crystal; symmetry; system; method; remark; result
Sn2S3Se; #8; -; PBE+D3(BJ); -; volume per atom 23.3 Å3/atom
Ge4CSi3; #156; -; SevenNet-0 (machine-learned potential); doubtful: it relaxed to a cell whose proportions differ from the given one's by over 8%; volume per atom 18.7 Å3/atom
MgCdZn4O6; #8; (010) surface plane, 5.0 Å slab; vdW-DF-cx; -; EA 4.43 eV
HfWO4; P21; -; GGA-PBEsol; -; K0 257 GPa
W2Mo; #69; (010) surface plane, 6.7 Å slab; DFT-LDA; -; density of electronic states g(E) within roughly 0.2 eV on either side of the Fermi level 0.883 states/eV per atom
Ni12Ge2AlSi; #139; -; MACE-MPA-0 (machine-learned potential); -; K0 183 GPa
Si6C5Ge; #25; point defect In_Si (site 3 of 4), on 1 of 24 sublattice sites; PET-OMat-S (machine-learned potential); -; energy of substitution 2.40 eV
LaPb3; #123; (001) biaxial strain, ε∥ = +1%; GGA-PBEsol; -; density of electronic states g(E) within roughly 0.4 eV on either side of the Fermi level 0.625 states/eV per atom